First-principles data

## rhombohedral magnesium lead sulfide (Mg$_2$Pb$_3$S$_5$) [R$\bar{3}$m]
OFR2 results
calculated E$_g$^dir: 1.022 eV

## monoclinic yttrium indium aluminum nitride (YIn$_2$AlN$_4$) [Pm]
LDA results
cell volume per atom: 14 A^3/atom

## orthorhombic LuSBr [Pmmn]
rVV10+SOC results
calculated E$_{gap}$: 2.6 eV

## Sn7C [P-43m]
PET-OMAD-S (machine-learned potential) results
cell volume per atom: 29 A^3/atom

## monoclinic ZrSnSi$_2$CGe$_3$ [Cm]
LDA results
electronic DOS in a window of about ±0.2 eV centered on the Fermi energy: 0.194 states/eV per atom

## rhombohedral HgAl$_4$As$_4$Se [R3m]
PBEsol results
E$_{form}$: -0.4 eV/atom

## rhombohedral BaNi$_3$ intermetallic [R$\bar{3}$m], [0001] axis strained uniaxially by +2%
HSE06 results
electronic DOS in a window of about ±0.2 eV centered on the Fermi energy: 0.563 states/eV per atom
Fermi-surface average of v$_F$: 4.663 10⁵ m/s
strain energy: 2.829 meV atom⁻¹
uniaxial stress (+ tensile, − compressive): 2.440 GPa

## A-type La$_2$O$_3$, [1$\bar{1}$00] axis strained uniaxially by +1.5%
r2SCAN results
frequency of the lowest Γ-point optical mode (negative values denote imaginary frequencies): 101.5 1/cm
average high-frequency dielectric constant: 4.452
direction-averaged n(0): 2.110
measured: unstrained La2O3 (P-3m1): electronic permittivity 4 (refractive index squared), refractive index 2.03 (at 589 nm, only one index listed)

## tetragonal ScZrCu$_6$ intermetallic [P4/mmm]
PET-OMat-S (machine-learned potential) results
E$_{form}$: 0.0 eV/atom

## Ga2Al3P3As2 [R3m], +0.5% biaxial strain in the (0001) plane
r2SCAN results
frequency of the lowest Γ-point optical mode (negative values denote imaginary frequencies): 53.90 1/cm
average high-frequency dielectric constant: 8.655
direction-averaged n(0): 2.942

## monoclinic Hf$_2$GeS$_4$Se$_2$ [Cm], lattice fixed to that of Hf$_2$ZrS$_4$Se$_2$
r²SCAN+D3(BJ) results
frequency of the lowest Γ-point optical mode (negative values denote imaginary frequencies): 54.00 1/cm

## monoclinic Nb$_5$Sn intermetallic [P2/m]
HSE06 results
calculated E$_{gap}$: 0.0 eV